DFT results

1. o-HfO2 in No. 29, N_O–Si_Hf pair, charge 0, spin 1/2, on the O site with 3 Hf at a mean 2.10 Å, about C1 symmetry, nucleus: Hf with 6 O at 2.11 to 2.29 Å and 1 N at 2.29 Å, 2.29 Å from the atom with the most spin: PBEsol on HSE06 geometries (remark: this charge is never the stable one; the electron may be partly the host's own; the isotropic part lacks core polarization) isotropic ¹⁷⁷Hf hyperfine coupling a -20.1 MHz, axial ¹⁷⁷Hf hyperfine coupling b (A∥ = a + 2b) -0.43 MHz